Compound, Symmetry, Method, E_f [eV per atom]
RbCo4O8, P63/mmc, r2SCAN, -1.3
Ag2K2O7V2, "C2/m, no. 12", r²SCAN+U, -1.9